Relaxed structures from a DFT study of these cases:
- Mo(CO)6 adsorbed on a full inhibitor layer of trichloro(propyl)silane (bound by Si(nPr)Cl3 → SiC3H7Cl2* + Cl*; 1.7 per nm²) on bare TiN(100)
- Mo(CO)6 adsorbed on a full inhibitor layer of trichloro(propyl)silane (bound by Si(nPr)Cl3 → SiC3H7Cl2* + Cl*; 1.7 per nm²), less one molecule per cell, on bare TiN(100)
- the reaction Mo(CO)6 → Mo(CO)5* + CO* at a full inhibitor layer of trichloro(propyl)silane (bound by Si(nPr)Cl3 → SiC3H7Cl2* + Cl*; 1.7 per nm²), less one molecule per cell, on bare TiN(100)

They can include metastable forms and reference structures, such as a clean host or a free molecule. Learned potentials proposed many of the starting structures, and made any amorphous part.

A slab (C15Cl9H21MoN80O6Si3Ti80), relaxed in r2SCAN+rVV10 with the first 80 atoms held:
215
Lattice="13.3585 0 0 0 13.3585 0 0 0 27.5" pbc="T T F"
N 0 0 6
N 6.679 0 6
Ti 4.676 0.668 6
Ti 11.355 0.668 6
N 2.672 1.336 6
N 9.351 1.336 6
Ti 0.668 2.004 6
Ti 7.347 2.004 6
N 5.343 2.672 6
N 12.023 2.672 6
Ti 3.34 3.34 6
Ti 10.019 3.34 6
N 1.336 4.008 6
N 8.015 4.008 6
Ti 6.011 4.676 6
Ti 12.691 4.676 6
N 4.008 5.343 6
N 10.687 5.343 6
Ti 2.004 6.011 6
Ti 8.683 6.011 6
N 0 6.679 6
N 6.679 6.679 6
Ti 4.676 7.347 6
Ti 11.355 7.347 6
N 2.672 8.015 6
N 9.351 8.015 6
Ti 0.668 8.683 6
Ti 7.347 8.683 6
N 5.343 9.351 6
N 12.023 9.351 6
Ti 3.34 10.019 6
Ti 10.019 10.019 6
N 1.336 10.687 6
N 8.015 10.687 6
Ti 6.011 11.355 6
Ti 12.691 11.355 6
N 4.008 12.023 6
N 10.687 12.023 6
Ti 2.004 12.691 6
Ti 8.683 12.691 6
Ti 0 0 8.112
Ti 6.679 0 8.112
N 4.676 0.668 8.112
N 11.355 0.668 8.112
Ti 2.672 1.336 8.112
Ti 9.351 1.336 8.112
N 0.668 2.004 8.112
N 7.347 2.004 8.112
Ti 5.343 2.672 8.112
Ti 12.023 2.672 8.112
N 3.34 3.34 8.112
N 10.019 3.34 8.112
Ti 1.336 4.008 8.112
Ti 8.015 4.008 8.112
N 6.011 4.676 8.112
N 12.691 4.676 8.112
Ti 4.008 5.343 8.112
Ti 10.687 5.343 8.112
N 2.004 6.011 8.112
N 8.683 6.011 8.112
Ti 0 6.679 8.112
Ti 6.679 6.679 8.112
N 4.676 7.347 8.112
N 11.355 7.347 8.112
Ti 2.672 8.015 8.112
Ti 9.351 8.015 8.112
N 0.668 8.683 8.112
N 7.347 8.683 8.112
Ti 5.343 9.351 8.112
Ti 12.023 9.351 8.112
N 3.34 10.019 8.112
N 10.019 10.019 8.112
Ti 1.336 10.687 8.112
Ti 8.015 10.687 8.112
N 6.011 11.355 8.112
N 12.691 11.355 8.112
Ti 4.008 12.023 8.112
Ti 10.687 12.023 8.112
N 2.004 12.691 8.112
N 8.683 12.691 8.112
N 6.678 0.001 10.244
Ti 4.654 0.7 10.213
Ti 11.349 0.652 10.238
Ti 0.696 2.001 10.24
Ti 7.354 2.019 10.238
N 5.346 2.673 10.227
N 12.024 2.666 10.241
Ti 3.343 3.329 10.239
Ti 10.006 3.351 10.235
Ti 6 4.657 10.23
Ti 12.667 4.682 10.219
Ti 2.02 6.012 10.248
Ti 8.708 5.983 10.228
N 0.005 6.68 10.248
N 6.682 6.678 10.247
Ti 4.657 7.358 10.239
Ti 11.356 7.352 10.218
N 2.664 8.012 10.236
N 9.348 8.016 10.246
Ti 0.668 8.693 10.239
Ti 7.341 8.702 10.236
N 5.341 9.348 10.247
Ti 3.335 9.992 10.228
Ti 10.039 10.034 10.232
N 8.022 10.686 10.247
Ti 6.016 11.337 10.228
Ti 12.683 11.34 10.24
N 4.006 12.024 10.241
N 10.693 12.022 10.225
Ti 1.991 12.698 10.23
Ti 8.704 12.677 10.222
N 2.67 1.335 10.264
N 9.351 1.336 10.255
N 1.333 4.011 10.251
N 8.01 4.009 10.253
N 4.008 5.341 10.258
N 10.688 5.345 10.266
N 12.026 9.348 10.269
N 1.336 10.69 10.254
N 13.355 13.357 10.257
Ti 12.006 2.678 12.225
Ti 6.679 6.693 12.233
Ti 13.352 6.678 12.246
Ti 9.355 8.015 12.24
Ti 4.01 12.034 12.23
Ti 6.676 13.354 12.23
Ti 13.357 0.012 12.298
N 4.694 0.657 12.319
N 11.357 0.676 12.337
Ti 9.339 1.325 12.318
N 7.349 1.991 12.346
Ti 5.349 2.65 12.331
N 3.334 3.342 12.324
Ti 1.337 4.009 12.294
Ti 8.025 4.018 12.326
N 6.016 4.694 12.281
N 12.693 4.671 12.304
Ti 4.007 5.351 12.325
N 8.68 6.023 12.338
N 4.686 7.342 12.345
N 11.354 7.345 12.284
N 0.663 8.679 12.337
Ti 5.351 9.36 12.317
N 3.349 10.036 12.276
N 10.015 10.007 12.305
Ti 1.332 10.694 12.314
Ti 7.998 10.684 12.312
Ti 10.71 12.007 12.323
N 2.006 12.687 12.317
N 8.668 12.693 12.281
Ti 2.674 1.328 12.431
N 0.651 2.006 12.352
N 10.02 3.333 12.352
N 1.996 6.01 12.384
Ti 2.668 7.997 12.351
N 7.353 8.677 12.375
N 6.005 11.37 12.35
N 12.696 11.353 12.358
Ti 10.693 5.347 12.472
Ti 12.028 9.34 12.481
O 1.042 3.965 14.614
O 13.135 0.134 14.699
Cl 2.828 1.22 14.772
Cl 10.866 5.43 14.781
Cl 11.906 9.189 14.794
Cl 9.282 0.869 14.943
Si 5.585 3.334 14.859
Cl 7.624 4.166 14.917
Cl 4.336 5.168 14.95
Si 2.916 8.775 14.873
Cl 5.012 9.448 14.932
Cl 1.826 10.683 14.913
Cl 8.16 10.965 14.901
Si 10.033 12.134 14.858
H 6.018 0.451 15.176
H 0.831 6.807 15.239
C 0.597 3.412 15.522
C 13.117 0.859 15.598
C 5.907 0.309 16.26
C 0.801 6.664 16.326
H 4.863 0.044 16.434
H 6.532 12.82 16.543
H 1.457 5.82 16.555
H 13.133 6.402 16.583
C 5.446 2.792 16.654
C 2.712 8.286 16.68
H 10.59 10.763 16.726
C 10.527 11.855 16.652
H 4.387 2.587 16.835
H 0.601 8.744 16.833
H 11.551 12.213 16.805
H 7.353 1.795 16.853
C 11.232 2.888 16.899
H 3.388 7.441 16.863
C 6.296 1.57 17.022
Mo 13.212 2.285 17.048
O 10.143 3.187 17.032
C 1.275 7.912 17.055
H 5.72 3.653 17.273
H 3.078 9.121 17.287
H 8.544 12.322 17.394
C 1.708 1.619 17.624
C 9.583 12.406 17.727
H 9.764 0.118 17.86
O 2.675 1.221 18.08
H 6.191 1.382 18.096
H 1.217 7.744 18.135
C 0.093 3.864 18.36
C 12.557 1.059 18.571
H 9.438 10.623 18.94
O 0.242 4.741 19.071
C 9.732 11.669 19.053
O 12.251 0.397 19.448
H 10.765 11.685 19.404
H 9.105 12.114 19.829

A slab (C9Cl9H21N80Si3Ti80), relaxed in r2SCAN+rVV10 with the first 80 atoms held:
202
Lattice="13.3585 0 0 0 13.3585 0 0 0 27.5" pbc="T T F"
N 0 0 6
N 6.679 0 6
Ti 4.676 0.668 6
Ti 11.355 0.668 6
N 2.672 1.336 6
N 9.351 1.336 6
Ti 0.668 2.004 6
Ti 7.347 2.004 6
N 5.343 2.672 6
N 12.023 2.672 6
Ti 3.34 3.34 6
Ti 10.019 3.34 6
N 1.336 4.008 6
N 8.015 4.008 6
Ti 6.011 4.676 6
Ti 12.691 4.676 6
N 4.008 5.343 6
N 10.687 5.343 6
Ti 2.004 6.011 6
Ti 8.683 6.011 6
N 0 6.679 6
N 6.679 6.679 6
Ti 4.676 7.347 6
Ti 11.355 7.347 6
N 2.672 8.015 6
N 9.351 8.015 6
Ti 0.668 8.683 6
Ti 7.347 8.683 6
N 5.343 9.351 6
N 12.023 9.351 6
Ti 3.34 10.019 6
Ti 10.019 10.019 6
N 1.336 10.687 6
N 8.015 10.687 6
Ti 6.011 11.355 6
Ti 12.691 11.355 6
N 4.008 12.023 6
N 10.687 12.023 6
Ti 2.004 12.691 6
Ti 8.683 12.691 6
Ti 0 0 8.112
Ti 6.679 0 8.112
N 4.676 0.668 8.112
N 11.355 0.668 8.112
Ti 2.672 1.336 8.112
Ti 9.351 1.336 8.112
N 0.668 2.004 8.112
N 7.347 2.004 8.112
Ti 5.343 2.672 8.112
Ti 12.023 2.672 8.112
N 3.34 3.34 8.112
N 10.019 3.34 8.112
Ti 1.336 4.008 8.112
Ti 8.015 4.008 8.112
N 6.011 4.676 8.112
N 12.691 4.676 8.112
Ti 4.008 5.343 8.112
Ti 10.687 5.343 8.112
N 2.004 6.011 8.112
N 8.683 6.011 8.112
Ti 0 6.679 8.112
Ti 6.679 6.679 8.112
N 4.676 7.347 8.112
N 11.355 7.347 8.112
Ti 2.672 8.015 8.112
Ti 9.351 8.015 8.112
N 0.668 8.683 8.112
N 7.347 8.683 8.112
Ti 5.343 9.351 8.112
Ti 12.023 9.351 8.112
N 3.34 10.019 8.112
N 10.019 10.019 8.112
Ti 1.336 10.687 8.112
Ti 8.015 10.687 8.112
N 6.011 11.355 8.112
N 12.691 11.355 8.112
Ti 4.008 12.023 8.112
Ti 10.687 12.023 8.112
N 2.004 12.691 8.112
N 8.683 12.691 8.112
N 6.676 0.001 10.248
Ti 4.651 0.699 10.219
Ti 11.338 0.657 10.235
Ti 0.696 1.999 10.217
Ti 7.352 2.016 10.243
N 5.349 2.672 10.225
N 12.023 2.668 10.244
Ti 3.353 3.32 10.228
Ti 10.006 3.351 10.234
N 1.333 4.013 10.246
Ti 5.999 4.658 10.23
Ti 12.654 4.686 10.219
Ti 2.023 6.021 10.238
Ti 8.711 5.983 10.23
N 6.684 6.679 10.248
Ti 4.661 7.358 10.236
Ti 11.357 7.353 10.224
N 2.664 8.013 10.231
N 9.348 8.017 10.248
Ti 0.666 8.691 10.24
Ti 7.343 8.703 10.239
N 5.343 9.349 10.25
Ti 3.335 9.989 10.229
Ti 10.039 10.036 10.234
Ti 6.016 11.34 10.233
Ti 12.681 11.334 10.235
N 4.01 12.021 10.242
N 10.693 12.024 10.227
Ti 2.006 12.696 10.222
Ti 8.704 12.676 10.227
N 13.355 13.354 10.249
N 2.669 1.334 10.265
N 9.348 1.337 10.254
N 8.009 4.008 10.256
N 4.009 5.34 10.254
N 10.686 5.346 10.268
N 0.004 6.678 10.25
N 12.026 9.347 10.272
N 1.336 10.688 10.255
N 8.022 10.687 10.253
Ti 0.011 0.014 12.241
Ti 12.012 2.677 12.234
Ti 1.342 4.002 12.235
Ti 6.679 6.692 12.234
Ti 9.353 8.015 12.244
Ti 4.008 12.034 12.233
Ti 6.675 13.355 12.238
N 4.677 0.659 12.347
N 11.371 0.678 12.348
Ti 9.339 1.329 12.322
N 0.648 2.011 12.326
N 7.344 1.992 12.346
Ti 5.337 2.645 12.331
N 3.327 3.34 12.314
N 10.018 3.332 12.342
Ti 8.015 4.017 12.328
N 6.014 4.693 12.281
N 12.704 4.667 12.33
Ti 4.008 5.353 12.319
N 8.676 6.022 12.338
Ti -0.001 6.67 12.253
N 4.686 7.341 12.341
N 11.354 7.34 12.292
Ti 2.673 7.996 12.34
N 0.663 8.678 12.337
Ti 5.354 9.36 12.321
N 3.351 10.035 12.276
N 10.018 10.012 12.305
Ti 1.33 10.69 12.316
Ti 8.004 10.688 12.321
Ti 10.722 12.021 12.331
N 2.003 12.689 12.316
N 8.669 12.697 12.285
N 1.998 6.001 12.376
N 7.355 8.678 12.381
N 6.007 11.369 12.358
N 12.702 11.359 12.364
Ti 2.661 1.332 12.472
Ti 10.687 5.346 12.496
Ti 12.026 9.341 12.49
Cl 2.509 1.337 14.8
Cl 10.757 5.372 14.789
Si 2.905 8.732 14.846
Cl 11.87 9.203 14.795
Cl 9.275 0.935 14.92
Si 5.533 3.317 14.854
Cl 7.57 4.137 14.942
Cl 4.309 5.158 14.936
H 0.698 6.905 14.912
Cl 1.813 10.633 14.93
Cl 8.225 10.987 14.928
Si 10.062 12.213 14.865
Cl 4.995 9.417 14.951
H 6.072 0.454 15.073
C 0.734 6.536 15.946
H 1.402 5.67 15.96
C 5.868 0.269 16.137
H 4.812 0.003 16.213
H 13.085 6.208 16.199
H 6.469 12.769 16.439
C 5.337 2.722 16.626
C 2.652 8.101 16.597
C 10.648 12.065 16.638
H 3.354 7.269 16.729
H 11.545 12.694 16.711
H 4.274 2.493 16.756
H 0.535 8.489 16.811
H 10.993 11.031 16.751
H 7.253 1.751 16.864
C 1.217 7.637 16.881
C 6.194 1.499 16.975
H 5.572 3.563 17.286
H 2.958 8.886 17.296
H 9.303 0.091 17.61
H 8.77 11.782 17.658
C 9.653 12.423 17.744
H 1.163 7.277 17.913
H 6.046 1.259 18.032
C 10.262 12.272 19.133
H 11.137 12.915 19.247
H 10.581 11.242 19.306
H 9.546 12.539 19.911

A slab (C15Cl9H21MoN80O6Si3Ti80), relaxed in r2SCAN+rVV10 with the first 80 atoms held:
215
Lattice="13.3585 0 0 0 13.3585 0 0 0 27.5" pbc="T T F"
N 0 0 6
N 6.679 0 6
Ti 4.676 0.668 6
Ti 11.355 0.668 6
N 2.672 1.336 6
N 9.351 1.336 6
Ti 0.668 2.004 6
Ti 7.347 2.004 6
N 5.343 2.672 6
N 12.023 2.672 6
Ti 3.34 3.34 6
Ti 10.019 3.34 6
N 1.336 4.008 6
N 8.015 4.008 6
Ti 6.011 4.676 6
Ti 12.691 4.676 6
N 4.008 5.343 6
N 10.687 5.343 6
Ti 2.004 6.011 6
Ti 8.683 6.011 6
N 0 6.679 6
N 6.679 6.679 6
Ti 4.676 7.347 6
Ti 11.355 7.347 6
N 2.672 8.015 6
N 9.351 8.015 6
Ti 0.668 8.683 6
Ti 7.347 8.683 6
N 5.343 9.351 6
N 12.023 9.351 6
Ti 3.34 10.019 6
Ti 10.019 10.019 6
N 1.336 10.687 6
N 8.015 10.687 6
Ti 6.011 11.355 6
Ti 12.691 11.355 6
N 4.008 12.023 6
N 10.687 12.023 6
Ti 2.004 12.691 6
Ti 8.683 12.691 6
Ti 0 0 8.112
Ti 6.679 0 8.112
N 4.676 0.668 8.112
N 11.355 0.668 8.112
Ti 2.672 1.336 8.112
Ti 9.351 1.336 8.112
N 0.668 2.004 8.112
N 7.347 2.004 8.112
Ti 5.343 2.672 8.112
Ti 12.023 2.672 8.112
N 3.34 3.34 8.112
N 10.019 3.34 8.112
Ti 1.336 4.008 8.112
Ti 8.015 4.008 8.112
N 6.011 4.676 8.112
N 12.691 4.676 8.112
Ti 4.008 5.343 8.112
Ti 10.687 5.343 8.112
N 2.004 6.011 8.112
N 8.683 6.011 8.112
Ti 0 6.679 8.112
Ti 6.679 6.679 8.112
N 4.676 7.347 8.112
N 11.355 7.347 8.112
Ti 2.672 8.015 8.112
Ti 9.351 8.015 8.112
N 0.668 8.683 8.112
N 7.347 8.683 8.112
Ti 5.343 9.351 8.112
Ti 12.023 9.351 8.112
N 3.34 10.019 8.112
N 10.019 10.019 8.112
Ti 1.336 10.687 8.112
Ti 8.015 10.687 8.112
N 6.011 11.355 8.112
N 12.691 11.355 8.112
Ti 4.008 12.023 8.112
Ti 10.687 12.023 8.112
N 2.004 12.691 8.112
N 8.683 12.691 8.112
N 6.678 0.001 10.246
Ti 4.654 0.7 10.214
Ti 11.348 0.651 10.238
Ti 0.696 2.002 10.24
Ti 7.355 2.018 10.241
N 5.347 2.673 10.228
N 12.024 2.666 10.242
Ti 3.343 3.329 10.24
Ti 10.006 3.35 10.236
N 1.334 4.011 10.249
Ti 6 4.656 10.23
Ti 12.668 4.681 10.218
Ti 2.021 6.012 10.246
Ti 8.707 5.982 10.227
N 0.005 6.68 10.247
N 6.682 6.678 10.246
Ti 4.657 7.358 10.238
Ti 11.355 7.351 10.213
N 2.664 8.012 10.236
N 9.347 8.016 10.244
Ti 0.669 8.694 10.238
Ti 7.341 8.702 10.235
N 5.341 9.349 10.247
Ti 3.335 9.993 10.228
Ti 10.038 10.035 10.23
N 8.021 10.687 10.245
Ti 6.016 11.338 10.227
Ti 12.682 11.342 10.242
N 4.006 12.024 10.241
N 10.693 12.022 10.227
Ti 1.991 12.699 10.231
Ti 8.704 12.677 10.224
N 13.355 -0.001 10.258
N 2.67 1.336 10.266
N 9.352 1.335 10.26
N 8.01 4.007 10.253
N 4.009 5.341 10.257
N 10.688 5.343 10.264
N 12.026 9.348 10.268
N 1.335 10.69 10.254
Ti 12.006 2.681 12.226
Ti 6.68 6.692 12.232
Ti 13.353 6.676 12.243
Ti 9.353 8.016 12.238
Ti 4.011 12.034 12.23
Ti 6.675 13.356 12.233
Ti 13.355 0.017 12.3
N 4.693 0.658 12.321
N 11.357 0.675 12.336
Ti 9.344 1.318 12.323
Ti 5.348 2.652 12.334
N 3.335 3.343 12.325
Ti 1.339 4.01 12.293
Ti 8.026 4.015 12.328
N 6.017 4.694 12.28
N 12.693 4.672 12.304
Ti 4.008 5.354 12.324
N 8.68 6.023 12.336
N 4.686 7.343 12.344
N 11.353 7.341 12.27
N 0.663 8.679 12.337
Ti 5.351 9.359 12.315
N 3.349 10.036 12.276
N 10.013 10.006 12.302
Ti 1.329 10.696 12.315
Ti 7.995 10.687 12.311
N 6.003 11.37 12.347
Ti 10.713 12 12.328
N 2.005 12.689 12.318
N 8.67 12.694 12.287
Ti 2.675 1.327 12.438
N 0.652 2.009 12.351
N 7.352 1.989 12.353
N 10.021 3.333 12.354
N 1.997 6.012 12.38
Ti 2.666 7.999 12.35
N 7.352 8.676 12.374
N 12.696 11.351 12.367
Ti 10.693 5.351 12.467
Ti 12.027 9.333 12.469
O 1.079 4.019 14.594
O 13.105 0.257 14.709
Cl 2.824 1.22 14.781
Cl 10.864 5.469 14.772
Cl 11.861 9.102 14.778
Si 5.579 3.343 14.861
Cl 7.623 4.168 14.916
Cl 4.334 5.18 14.944
Si 2.916 8.779 14.872
Cl 5.01 9.452 14.932
Cl 1.819 10.687 14.909
Cl 8.123 10.972 14.881
Si 10.055 12.052 14.88
Cl 9.369 0.81 15.01
H 6.159 0.488 15.208
H 0.801 6.861 15.23
C 0.615 3.497 15.512
C 13.076 0.992 15.598
H 12.598 11.207 16.24
C 6.011 0.35 16.287
C 0.777 6.711 16.316
H 4.971 0.048 16.427
H 1.432 5.864 16.536
H 13.109 6.45 16.576
H 6.658 12.889 16.601
C 5.436 2.813 16.66
C 2.704 8.306 16.683
C 10.518 11.615 16.66
H 4.383 2.57 16.827
H 0.599 8.792 16.823
H 10.151 10.586 16.755
H 7.377 1.898 16.904
C 11.208 3.056 16.873
H 3.369 7.455 16.876
Mo 13.18 2.429 17.044
O 10.113 3.329 17.016
C 1.26 7.951 17.05
C 11.997 11.631 17.047
C 6.326 1.629 17.051
H 12.338 12.659 17.174
H 5.668 3.69 17.273
H 3.076 9.142 17.285
H 9.918 12.219 17.351
C 1.642 1.696 17.645
O 2.596 1.267 18.1
H 6.206 1.442 18.123
H 1.192 7.786 18.13
H 11.98 9.801 18.194
C 0.117 4.002 18.347
C 12.253 10.851 18.329
C 12.384 1.299 18.582
H 13.306 10.889 18.616
O 0.31 4.869 19.06
H 11.661 11.245 19.159
O 11.934 0.716 19.452

A slab (C12Cl6H14MoN80O6Si2Ti80), relaxed in r2SCAN+rVV10 with the first 80 atoms held:
201
Lattice="13.3585 0 0 0 13.3585 0 0 0 25" pbc="T T F"
N 0 0 6
N 6.679 0 6
Ti 4.676 0.668 6
Ti 11.355 0.668 6
N 2.672 1.336 6
N 9.351 1.336 6
Ti 0.668 2.004 6
Ti 7.347 2.004 6
N 5.343 2.672 6
N 12.023 2.672 6
Ti 3.34 3.34 6
Ti 10.019 3.34 6
N 1.336 4.008 6
N 8.015 4.008 6
Ti 6.011 4.676 6
Ti 12.691 4.676 6
N 4.008 5.343 6
N 10.687 5.343 6
Ti 2.004 6.011 6
Ti 8.683 6.011 6
N 0 6.679 6
N 6.679 6.679 6
Ti 4.676 7.347 6
Ti 11.355 7.347 6
N 2.672 8.015 6
N 9.351 8.015 6
Ti 0.668 8.683 6
Ti 7.347 8.683 6
N 5.343 9.351 6
N 12.023 9.351 6
Ti 3.34 10.019 6
Ti 10.019 10.019 6
N 1.336 10.687 6
N 8.015 10.687 6
Ti 6.011 11.355 6
Ti 12.691 11.355 6
N 4.008 12.023 6
N 10.687 12.023 6
Ti 2.004 12.691 6
Ti 8.683 12.691 6
Ti 0 0 8.112
Ti 6.679 0 8.112
N 4.676 0.668 8.112
N 11.355 0.668 8.112
Ti 2.672 1.336 8.112
Ti 9.351 1.336 8.112
N 0.668 2.004 8.112
N 7.347 2.004 8.112
Ti 5.343 2.672 8.112
Ti 12.023 2.672 8.112
N 3.34 3.34 8.112
N 10.019 3.34 8.112
Ti 1.336 4.008 8.112
Ti 8.015 4.008 8.112
N 6.011 4.676 8.112
N 12.691 4.676 8.112
Ti 4.008 5.343 8.112
Ti 10.687 5.343 8.112
N 2.004 6.011 8.112
N 8.683 6.011 8.112
Ti 0 6.679 8.112
Ti 6.679 6.679 8.112
N 4.676 7.347 8.112
N 11.355 7.347 8.112
Ti 2.672 8.015 8.112
Ti 9.351 8.015 8.112
N 0.668 8.683 8.112
N 7.347 8.683 8.112
Ti 5.343 9.351 8.112
Ti 12.023 9.351 8.112
N 3.34 10.019 8.112
N 10.019 10.019 8.112
Ti 1.336 10.687 8.112
Ti 8.015 10.687 8.112
N 6.011 11.355 8.112
N 12.691 11.355 8.112
Ti 4.008 12.023 8.112
Ti 10.687 12.023 8.112
N 2.004 12.691 8.112
N 8.683 12.691 8.112
N 6.678 0.005 10.246
Ti 4.649 0.685 10.228
Ti 11.342 0.657 10.233
Ti 0.693 1.997 10.219
Ti 7.347 2.019 10.241
N 5.346 2.671 10.226
N 12.023 2.667 10.243
Ti 3.352 3.322 10.235
Ti 9.999 3.328 10.234
N 1.339 4.009 10.246
Ti 6.005 4.664 10.239
Ti 12.684 4.675 10.22
N 10.684 5.345 10.243
Ti 2.02 6.014 10.236
Ti 8.673 5.993 10.232
N 0.001 6.676 10.24
N 6.68 6.68 10.246
Ti 4.675 7.339 10.24
Ti 11.36 7.373 10.216
N 2.669 8.014 10.242
N 9.351 8.017 10.243
Ti 0.655 8.682 10.219
Ti 7.353 8.697 10.225
N 5.344 9.35 10.236
Ti 3.34 10.012 10.234
Ti 10.039 10.036 10.231
N 1.334 10.691 10.244
N 8.021 10.691 10.25
Ti 12.668 11.336 10.229
Ti 6.01 11.358 10.226
N 4.008 12.023 10.244
N 10.691 12.025 10.225
Ti 2.02 12.707 10.227
Ti 8.709 12.684 10.227
N 0 13.353 10.249
N 2.671 1.337 10.27
N 9.347 1.333 10.251
N 8.009 4.007 10.256
N 4.01 5.337 10.256
N 12.024 9.351 10.268
Ti 0.012 0.005 12.244
Ti 12.016 2.672 12.231
Ti 1.336 4.005 12.24
Ti 10.682 5.339 12.233
Ti 13.352 6.677 12.234
Ti 9.361 8.021 12.234
Ti 5.341 9.353 12.226
Ti 1.328 10.681 12.232
Ti 6.682 13.357 12.232
N 11.372 0.677 12.347
Ti 9.345 1.343 12.317
N 0.649 2.009 12.333
N 7.347 1.993 12.345
Ti 5.339 2.643 12.328
N 3.329 3.343 12.317
Ti 8.012 4.017 12.326
N 6.015 4.694 12.3
Ti 4.012 5.356 12.314
Ti 6.696 6.699 12.266
N 11.349 7.328 12.326
Ti 2.666 8.007 12.275
N 0.673 8.679 12.319
N 7.353 8.695 12.349
N 10.019 10.009 12.323
Ti 8.002 10.687 12.304
N 6.014 11.356 12.346
Ti 4.01 12.032 12.275
Ti 10.711 12.016 12.325
N 1.996 12.677 12.346
N 8.668 12.695 12.289
N 4.683 0.658 12.351
N 10.025 3.343 12.382
N 12.687 4.674 12.379
N 1.994 6.003 12.37
N 8.691 6.024 12.37
N 4.679 7.356 12.372
N 3.337 10.017 12.367
N 12.704 11.358 12.351
Ti 2.662 1.335 12.458
Ti 12.029 9.338 12.458
O 2.477 7.981 14.647
O 4.327 11.758 14.709
Cl 2.571 1.381 14.814
Si 5.517 3.282 14.85
O 6.745 7.297 14.796
Cl 12.047 9.198 14.815
Cl 9.296 0.94 14.946
Si 10.068 12.222 14.851
Cl 7.579 4.082 14.982
Cl 4.277 5.111 14.992
Cl 8.193 11.038 14.968
H 12.894 12.742 14.977
C 4.602 10.827 15.329
C 6.071 8.035 15.361
C 3.285 8.396 15.36
H 5.582 0.609 15.6
C 13.123 12.583 16.04
H 0.031 11.529 16.14
H 0.63 13.2 16.281
Mo 4.767 9.148 16.488
C 5.813 1.085 16.562
H 6.902 1.084 16.649
C 5.296 2.531 16.553
C 10.685 12.065 16.621
H 4.217 2.539 16.737
H 11.666 0.629 16.782
H 10.919 11.006 16.775
C 11.92 12.93 16.91
H 5.771 3.133 17.333
H 9.863 12.321 17.298
H 4.108 0.182 17.536
C 6.378 9.903 17.585
C 5.19 0.253 17.675
C 4.661 7.499 17.73
C 3.42 10.081 17.749
H 5.601 12.599 17.69
H 12.196 12.811 17.963
O 7.25 10.28 18.208
O 4.567 6.599 18.421
O 2.671 10.576 18.449
H 5.374 0.701 18.655
